First-principles data

substitutionally Br-doped w-CdS (P6₃mc), Br_S at 1.39% site fraction of the S sublattice, 2.8×10²⁰ cm⁻³, periodic array of neutral dopants, at the undoped r2SCAN+rVV10 lattice, no spin-orbit coupling; TASK on r2SCAN geometries (remark: the same calculation in HSE06 missed its lab check); Fermi energy measured from the top of the valence band 3.325 eV; optical band gap widening 0.632 eV; optical m* for n-type carriers 0.332 m_e; unscreened plasma energy ħω_p 1.07 eV
Se-doped 3C-SiC (F-43m, 7.6×10²⁰ cm⁻³, 1.56% of C sites substituted), periodic array of neutral dopants, at the undoped r2SCAN lattice, no spin-orbit coupling; HSE06 on r2SCAN geometries (remark: this method missed its lab check; the Fermi level is uncertain); Fermi energy measured from the top of the valence band 2.665 eV
Sn-doped AlP (F-43m, 7.6×10²⁰ cm⁻³, 3.12% of Al sites substituted), periodic array of neutral dopants, at the undoped r2SCAN lattice, no spin-orbit coupling; TASK on r2SCAN geometries (remark: the same calculation in HSE06 missed its lab check); Fermi energy measured from the top of the valence band 2.788 eV; optical m* for n-type carriers 0.460 m_e; unscreened plasma energy ħω_p 1.51 eV
In2O3 (Ia-3) with Se on 6.25% of the In sites (1.9×10²¹ cm⁻³), periodic array of neutral dopants, site beside 6 O, at the undoped r2SCAN lattice, site symmetry 1, no spin-orbit coupling; TASK on r2SCAN geometries (remark: the same calculation in HSE06 missed its lab check; another form is close in energy, and other methods may prefer it); Fermi energy measured from the top of the valence band 4.174 eV; optical band gap widening 1.539 eV; optical m* for n-type carriers 0.527 m_e; unscreened plasma energy ħω_p 2.23 eV
rutile GeO2 (P42/mnm) with Cl/(Cl+O) = 2.08% (1.5×10²¹ cm⁻³), periodic array of neutral dopants, at the undoped r2SCAN lattice, no spin-orbit coupling; TASK on r2SCAN geometries (remark: the same calculation in HSE06 missed its lab check); Fermi energy measured from the top of the valence band 4.528 eV; optical band gap widening 1.385 eV; optical m* for n-type carriers 0.503 m_e; unscreened plasma energy ħω_p 2.02 eV
Al-doped ZnTe (F-43m, 2.8×10²⁰ cm⁻³, 1.56% of Zn sites substituted), periodic array of neutral dopants, at the undoped r2SCAN+rVV10 lattice, no spin-orbit coupling; r2SCAN meta-GGA (remark: the same calculation in HSE06 missed its lab check; the sampled k-points may miss some valleys); Fermi energy measured from the top of the valence band 2.328 eV; optical band gap widening 0.516 eV; optical m* for n-type carriers 0.235 m_e; unscreened plasma energy ħω_p 1.28 eV
Ge-doped BP (F-43m, 6.7×10²⁰ cm⁻³, 1.56% of B sites substituted), periodic array of neutral dopants, at the undoped r2SCAN lattice, no spin-orbit coupling; LAK on r2SCAN geometries (remark: the same calculation in HSE06 missed its lab check); Fermi energy measured from the top of the valence band 1.881 eV; optical m* for n-type carriers 0.376 m_e; unscreened plasma energy ħω_p 1.57 eV
S-doped BP (F-43m, 6.7×10²⁰ cm⁻³, 1.56% of P sites substituted), periodic array of neutral dopants, at the undoped r2SCAN lattice, no spin-orbit coupling; LAK on r2SCAN geometries (remark: the same calculation in HSE06 missed its lab check); Fermi energy measured from the top of the valence band 1.925 eV; optical m* for n-type carriers 0.389 m_e; unscreened plasma energy ħω_p 1.54 eV